DFT results

Crystal	Symmetry	System	Theory	Result	experiment
Ba3CoO5	I4/mcm, tetragonal	-	r2SCAN+U	density 5.92 g/cm³; energy above competing phases -12 meV/atom	-
Mn2Sb2O7	Fd-3m, cubic	-	r2SCAN+U	density 5.89 g/cm³; energy above competing phases 33 meV/atom	-
InAl3P4	Pmn21	-	DFT-r2SCAN	density 3.06 g/cm³; energy above competing phases 6 meV/atom; cohesive energy 3.99 eV/atom	-
Ba2LaYPd4	Pm, monoclinic	-	DFT-r2SCAN	density 7.08 g/cm³; energy above competing phases 28 meV/atom; cohesive energy 4.28 eV/atom; states at Fermi level 0.71 per eV per atom	-
Nb3Se4	P63/m, hexagonal	-	DFT-r2SCAN	density 6.41 g/cm³; energy above competing phases -48 meV/atom; cohesive energy 5.23 eV/atom; states at Fermi level 0.46 per eV per atom	-
SnIr8Si13S11	P1	-	DFT-r2SCAN	density 7.10 g/cm³; energy above competing phases 110 meV/atom; cohesive energy 5.27 eV/atom	-
ZnO	Cmcm	-	DFT-r2SCAN	density 6.47 g/cm³; energy above competing phases 122 meV/atom; cohesive energy 3.64 eV/atom	ZnO (P63mc): cohesive energy 3.78 eV per atom (printed per chemical bond, four bonds per atom pair); ZnO (hexagonal, P63mc): density 5606 kg/m³ (293 K)
Pt2Cu	P-3m1, trigonal	-	r2SCAN+D4	density 17.85 g/cm³; energy above competing phases 32 meV/atom; states at Fermi level 0.97 per eV per atom	-
ZrIr2Pt	P4/mmm, tetragonal	-	DFT-r2SCAN	density 17.78 g/cm³; energy above competing phases 9 meV/atom; cohesive energy 7.30 eV/atom; states at Fermi level 0.42 per eV per atom	-
Sr5Bi2Te2	P21/c	-	r2SCAN+rVV10	density 5.50 g/cm³; energy above competing phases 24 meV/atom; cohesive energy 3.73 eV/atom	-
Ba8O7(O2)	P4/mbm, tetragonal	-	DFT-r2SCAN	density 5.87 g/cm³; energy above competing phases 22 meV/atom; cohesive energy 5.08 eV/atom	-
Li4CdGe2TeS6	Cc, monoclinic	-	r2SCAN+rVV10	density 3.27 g/cm³; energy above competing phases 14 meV/atom; cohesive energy 3.58 eV/atom	-
Pt2Zn	P2/m, monoclinic	-	DFT-r2SCAN	density 17.27 g/cm³; energy above competing phases 30 meV/atom; cohesive energy 4.70 eV/atom; states at Fermi level 0.56 per eV per atom	-
La6Zn2O6Te2Se3	Imm2	-	DFT-r2SCAN	density 6.23 g/cm³; energy above competing phases 14 meV/atom; cohesive energy 5.73 eV/atom	-
KBaNb4WO9	P4mm, tetragonal	-	DFT-r2SCAN	density 7.02 g/cm³; cohesive energy 6.46 eV/atom; states at Fermi level 0.141 per eV per atom	-
K3Nb14Bi4	P4/mmm, tetragonal	non-spin-polarized	r2SCAN+rVV10	density 6.47 g/cm³; cohesive energy 5.20 eV/atom; states at Fermi level 0.691 per eV per atom	-